| Formula | Space group | Case | Functional | Remark | Result |
|---|---|---|---|---|---|
| WIr$_{8}$ | I4/mmm | Ag$_\text{Ir}$ (next to 11 Ir and 1 W), on 1 of 24 sublattice sites | BLYP | - | density of states within about 0.4 eV of the Fermi level 0.809 states/eV per atom |
| VCo$_{2}$Ga$_{3}$ | P4/mmm | neutral antisite vanadium on the Co sublattice, 24-atom host supercell | WC | doubtful: the run may have ended in a false, metastable or unconverged electronic or spin state | density of states within about 0.4 eV of the Fermi level 0.817 states/eV per atom; net spin moment of the cell 0.000 μB; largest spin moment on one atom 0.000 μB |
| Ta$_{15}$Ru | Pm-3m | O$_\text{i}^{0}$, 32-atom host supercell | HSE06 hybrid DFT | - | density of states within about 0.4 eV of the Fermi level 0.827 states/eV per atom |
| Y$_{4}$InS$_{2}$ | P2$_{1}$/m | Ge$_\text{In}$, on 1 of 4 sublattice sites | r2SCAN meta-GGA | - | density of states within about 0.4 eV of the Fermi level 0.593 states/eV per atom |